Simulation summary

compound  case  method  remark  ⁶⁷Zn NMR quadrupolar coupling parameter C_Q [MHz]
low-density amorphous structure of InGaZnO₄ at 5.24 grams per cubic centimetre  Zn atom (bonded to 3 O; to 4 O without the defect; 2.53 Å from the defect) at an O vacancy holding one H (charge -1; as H on metal; the missing O was bonded to 1 In and 2 Zn; nearest metals In at 1.7 Å, Zn at 1.8 Å, Zn at 1.9 Å, Zn at 2.5 Å and Zn at 3.2 Å)  LAK on r2SCAN geometries  such values missed their lab check; a learned potential made the glass; metals trap two of the electrons, and in HSE06 such forms are almost never as stable as charge +1  50.8